Computed values

HSE06 gives a (010)-oriented surface of ordered Mg0.25Zn0.75O (P21/m, monoclinic) (7.5 Å thin film) (remark: doubtful: it includes the strain energy of another functional's geometry) a surface energy of 1.81 J/m^2.

HSE03 gives Mn2SnF6 (P-31m, trigonal) a total magnetic moment per atom of 1.11 μB per atom.

r²SCAN+rVV10 gives TiV3 (Cmcm) a formation energy of 0.07 eV atom⁻¹.

HSE06 gives a (001)-oriented surface of LaPdSn2 (Cmcm, orthorhombic) (9.3 Å thin film) a density of states within about 0.2 eV of the Fermi energy of 0.433 states/eV per atom.

optB88-vdW gives substitutional lead on the platinum site (Pb_Pt) (next to 3 Al and 5 Ru) in Ru3Pt4NiAl4 (Cm, monoclinic) (1-in-12 replacement) (remark: doubtful: it includes the strain energy of another functional's geometry) a ΔE_sub of 1.83 eV.

LDA+U predicts that a 2D sheet of LiCrBr4 (P2/m, monoclinic) (number of layers: 3) has a me* of 0.93 m₀.

PBEsol predicts that a (110)-oriented surface of Sr2Sn2Bi (Cmmm, orthorhombic) (8.7 Å thin film) has a surface energy of 0.61 J/m^2.

PBEsol predicts that a (001)-oriented surface of NbMoSi (Pnma, orthorhombic) (12.0 Å thin film) has a work function of 4.55 eV.

PET-OMat-S (machine-learned potential) predicts that the (010) surface of EuH2 (Pnma) (3.6 Å film) has a surface energy of 0.56 J/m^2.

HISS gives a (100)-oriented surface of Cs3Ag2Cl3Br2 (I4/mmm, tetragonal) (10.2 Å thin film) (remark: doubtful: it includes the strain energy of another functional's geometry) a surface energy of 0.11 J/m^2.

N12 predicts that PdAg8 (I4/mmm) has a density of states within about 0.4 eV of the Fermi energy of 0.257 states/eV per atom.

HSE06 predicts that PoSe (P4/mmm, tetragonal) (remark: doubtful: the cell and its end members may not have kept one structure) has a ΔH_mix from the Pm-3m end members Po and Se of -70.93 meV/atom.

r2SCAN gives Cs2TcBr6 (Fm-3m) a formation energy of -1.31 eV atom⁻¹.

r²SCAN+D3(BJ)-ATM gives neutral interstitial hydrogen (H_i) in YPd7Si2 (I4/mmm, tetragonal) (30 atoms per supercell, pure elements as reference) an E_form of 0.12 eV.

HSE06 predicts that a neutral N vacancy (site 1 of 3) in HfZr3N2 (Cmmm) (24-atom cell) has a density of states within about 0.4 eV of the Fermi energy of 0.404 states/eV per atom.

HSE06 predicts that Cs2TaBr2I4 (C2/m, monoclinic) has a computed band gap of 0.00 eV.